Computed values

Crystal	System	Functional	Remark	Result
amorphous In-Ga-Zn oxide (In:Ga:Zn = 2:3:1)	O atom (bonded to 2 In and 1 Ga at 1.84 to 2.12 Å), defect-free, quenched sample 7	LAK on r2SCAN geometries	such values missed their lab check; a learned potential made the glass	¹⁷O quadrupolar coupling constant C_Q 4.40 MHz
amorphous GaZnO_x (Ga/Zn = 5/1)	O atom (neighbours Ga at 1.87 Å (which has 4 O), Ga at 1.90 Å (5 O), Ga at 1.92 Å (4 O); 2.57 Å from the defect) at interstitial H (charge -1; as H on metal; nearest metals Ga at 1.7 Å, Zn at 1.7 Å, Ga at 3.0 Å, Ga at 3.1 Å and Ga at 3.2 Å)	LAK on r2SCAN geometries	such values missed their lab check; a learned potential made the glass; usually not the lowest form at this charge; includes a lasting rearrangement of the glass	¹⁷O quadrupolar coupling constant C_Q 3.72 MHz; EFG asymmetry parameter η 0.60
amorphous GaZnO_x (Ga/Zn = 1/1)	O atom (bonded to 1 Ga and 3 Zn; 2.96 Å from the defect) at an O vacancy with one H 4.0 Å away (charge -1; as H on metal; the missing O was bonded to 2 Ga and 2 Zn; the metals nearest to the vacant site are Ga at 1.3 Å, Zn at 1.8 Å, Zn at 2.1 Å, Zn at 3.2 Å and Zn at 3.4 Å)	HSE06 on r2SCAN geometries	such values missed their lab check; a learned potential made the glass; metals trap two of the electrons	¹⁷O quadrupolar coupling constant C_Q 2.81 MHz
amorphous InGaO_x (In/Ga = 1/2)	O atom (bonded to 1 In and 3 Ga; 3.64 Å from the defect) at an O vacancy holding two H (charge 0; as two H on metals; the missing O was bonded to 1 In and 2 Ga; nearest metals Ga at 2.0 Å, Ga at 2.2 Å, In at 2.3 Å, Ga at 2.8 Å and Ga at 3.5 Å)	r2SCAN meta-GGA	such values missed their lab check; a learned potential made the glass	¹⁷O quadrupolar coupling constant C_Q 1.18 MHz; EFG asymmetry parameter η 0.34
amorphous Ga-Zn oxide (Ga:Zn = 1:5)	O atom (bonded to 1 Ga and 3 Zn; 3.10 Å from the defect) at an O vacancy (charge 0; the missing O was bonded to 4 Zn; nearest metals Zn at 1.5 Å, Zn at 1.8 Å, Zn at 1.9 Å, Zn at 2.5 Å and Zn at 3.3 Å)	r2SCAN meta-GGA	such values missed their lab check; a learned potential made the glass	¹⁷O quadrupolar coupling constant C_Q 3.75 MHz; EFG asymmetry parameter η 0.84
am-Ga2O3	O atom (bonded to 3 Ga; 3.88 Å from the defect) at interstitial H (charge -1; as a hydroxyl; nearest metals Ga at 2.5 Å, Ga at 2.6 Å, Ga at 2.9 Å, Ga at 3.2 Å and Ga at 3.2 Å)	LAK on r2SCAN geometries	such values missed their lab check; a learned potential made the glass; it may ionize in a larger cell; metals trap two of the electrons	¹⁷O quadrupolar coupling constant C_Q 3.52 MHz
amorphous Ga-Zn oxide (Ga:Zn = 1:2)	O atom (bonded to 1 Ga and 3 Zn; 3.12 Å from the defect) at an O vacancy (charge 0; the missing O was bonded to 4 Zn; nearest metals Zn at 1.4 Å, Zn at 1.4 Å, Zn at 1.7 Å, Zn at 3.1 Å and Zn at 3.4 Å)	LAK on r2SCAN geometries	such values missed their lab check; a learned potential made the glass	¹⁷O quadrupolar coupling constant C_Q -2.08 MHz
amorphous indium gallium zinc oxide with an atomic ratio of In:Ga:Zn = 1:4:1	O atom (bonded to 2 Ga and 1 Zn; 3.01 Å from the defect) at interstitial H (charge -1; as a hydroxyl; nearest metals Ga at 2.4 Å, Zn at 2.5 Å, Ga at 2.8 Å, In at 2.8 Å and Zn at 3.0 Å)	r2SCAN meta-GGA	such values missed their lab check; a learned potential made the glass; metals trap two of the electrons, and in HSE06 such forms are almost never as stable as charge +1	¹⁷O quadrupolar coupling constant C_Q 4.69 MHz; EFG asymmetry parameter η 0.71
amorphous In-Ga-Zn oxide (In:Ga:Zn = 2:1:3)	O atom (bonded to 1 In and 3 Zn; 3.31 Å from the defect) at an O vacancy (charge +2; the missing O was bonded to 2 In and 1 Zn; nearest metals Zn at 2.3 Å, In at 2.3 Å, In at 2.8 Å, In at 3.1 Å and In at 3.2 Å)	HSE06 on r2SCAN geometries	such values missed their lab check; a learned potential made the glass	¹⁷O quadrupolar coupling constant C_Q -1.69 MHz
amorphous In-Ga oxide (In:Ga = 2:1)	O atom (bonded to 2 In and 1 Ga; 3.32 Å from the defect) at an O vacancy (charge 0; the missing O was bonded to 2 In and 1 Ga; nearest metals In at 1.7 Å, In at 1.9 Å, Ga at 2.0 Å, In at 3.6 Å and In at 3.8 Å)	LAK on r2SCAN geometries	such values missed their lab check; a learned potential made the glass	¹⁷O quadrupolar coupling constant C_Q 4.46 MHz
amorphous InGaO_x (In/Ga = 1/5)	O atom (bonded to 1 In and 2 Ga at 1.81 to 2.15 Å), quenched sample no. 6, free of defects	LAK on r2SCAN geometries	such values missed their lab check; a learned potential made the glass	¹⁷O quadrupolar coupling constant C_Q 4.00 MHz
amorphous indium gallium zinc oxide with an atomic ratio of In:Ga:Zn = 3:2:1	O atom (bonded to 2 In, 1 Ga and 1 Zn; 3.22 Å from the defect) at an O vacancy (charge +2; the missing O was bonded to 1 In, 2 Ga and 1 Zn; nearest metals Zn at 2.4 Å, Ga at 2.5 Å, In at 2.8 Å, Ga at 2.9 Å and Ga at 3.5 Å)	HSE06 on r2SCAN geometries	such values missed their lab check; a learned potential made the glass	¹⁷O quadrupolar coupling constant C_Q -2.98 MHz